Calculated properties

trigonal Hf₃ZrS₂Se₆ [P3m1, #156], P-for-S substitution (P(S)) (site 1 of 2), substitution level 1/8; r2SCAN+D3(BJ); substitution energy: 2.8 eV
tetragonal MgZr₁₂Al₃ [P4/mmm, #123], In-for-Al substitution (In(Al)) (site 2 of 2), substitution level 1/6; vdW-DF2 (remark: doubtful: it includes the strain energy of another functional's geometry); substitution energy: 0.7 eV
hexagonal gallium sesquisulfide, B-for-Ga substitution (B(Ga)) (site 2 of 2), substitution level 1/12; WC (remark: doubtful: it includes the strain energy of another functional's geometry); substitution energy: 0.8 eV
trigonal WMo₃S₆Te₂ [P3m1, #156], Cr-for-Mo substitution (Cr(Mo)) (site 1 of 3), substitution level 1/9; hybrid DFT (HSE06) (remark: doubtful: it includes the strain energy of another functional's geometry); substitution energy: 2.3 eV
rhombohedral Al₄Hf₂NbC₆ [R3̄m, #166], Zr-for-Hf substitution (Zr(Hf)), substitution level 1/8; hybrid DFT (HSE06); substitution energy: 0.1 eV
orthorhombic In₃Ga₅P₈ [Amm2, #38], Si-for-P substitution (Si(P)) (site 1 of 5), substitution level 1/16; DFT (r2SCAN) (remark: doubtful); substitution energy: 1.9 eV
Ba2Pd5B4 [C2/m], Ga substituting for B (9-fold site), 1 in 12; r2SCAN+SOC (remark: doubtful: it includes the strain energy of another functional's geometry); substitution energy: 0.8 eV
monoclinic Mg₂InAl₃O₈ [C2/m, #12], Sc-for-Al substitution (Sc(Al)) (4-fold site), substitution level 1/6; DFT-PBEsol; substitution energy: -0.9 eV
monoclinic hafnium(IV) nitride [C2/m, #12], Lu-for-Hf substitution (Lu(Hf)) (site 2 of 2), substitution level 1/12; N12 (remark: doubtful: it includes the strain energy of another functional's geometry); substitution energy: 2.1 eV
Hf2Sb [I4/mmm], Cd substituting for Sb, 1 in 16; hybrid DFT (HSE06); substitution energy: 1.6 eV
monoclinic IrSnSe [P2₁/c, #14], As-for-Sn substitution (As(Sn)), substitution level 1/12; hybrid DFT (HSE06) (remark: doubtful: it includes the strain energy of another functional's geometry); substitution energy: 0.8 eV
γ-tungsten(VI) oxide, Y-for-W substitution (Y(W)) (site 2 of 2), substitution level 1/8; r2SCAN+rVV10; substitution energy: 3.8 eV
trigonal Pd₂Ge [P31m, #157], Ti-for-Pd substitution (Ti(Pd)) (11-fold site), substitution level 1/18; WC (remark: doubtful: it includes the strain energy of another functional's geometry); substitution energy: 0.0 eV
trigonal germanium(IV) nitride [P31c, #159], Cr-for-Ge substitution (Cr(Ge)) (site 2 of 2), substitution level 1/12; DFT (r2SCAN); substitution energy: 0.0 eV
chalcopyrite silver aluminium telluride, Sn-for-Te substitution (Sn(Te)), substitution level 1/16; DFT (LDA) (remark: doubtful: it includes the strain energy of another functional's geometry); substitution energy: 2.0 eV
paramelaconite (Cu₄O₃), C-for-O substitution (C(O)) (site 1 of 2), substitution level 1/12; hybrid DFT (HSE06) (remark: doubtful: it includes the strain energy of another functional's geometry); substitution energy: 6.4 eV
monoclinic Tl₂ZrS₃ [P2₁/m, #11], Ti-for-Zr substitution (Ti(Zr)), substitution level 1/4; r2SCAN+rVV10; substitution energy: 1.1 eV
C15 TaCo2 [Fd-3m], Ru substituting for Co, 1 in 16; hybrid DFT (HSE06) (remark: doubtful: the cells may be in different spin or electronic states, so their differences needn't come from the stated change); substitution energy: -1.5 eV
hexagonal Sc₄InGaN₂ [P6̄m2, #187], S-for-N substitution (S(N)), substitution level 1/8; DFT-PBEsol; substitution energy: 0.8 eV
CuAl2-type iron digermanide, Rh-for-Ge substitution (Rh(Ge)), substitution level 1/16; DFT-PBEsol; substitution energy: 0.5 eV
monoclinic Ru₂O₅ [C2/c, #15], P-for-O substitution (P(O)) (site 2 of 3), substitution level 1/20; SevenNet-0 (machine-learned potential); substitution energy: -1.0 eV
orthorhombic cadmium orthostannate [Pbam, #55], Ir-for-Cd substitution (Ir(Cd)), substitution level 1/8; SevenNet-l3i5+D3(BJ) (machine-learned potential); substitution energy: 3.9 eV
tetragonal Ti₄MnCu [P4/mmm, #123], Hf-for-Ti substitution (Hf(Ti)) (13-fold site), substitution level 1/16; r2SCAN+SOC; substitution energy: 0.3 eV
orthorhombic V₃SiC [Cmcm, #63], P-for-C substitution (P(C)), substitution level 1/6; DFT-PBEsol; substitution energy: 1.6 eV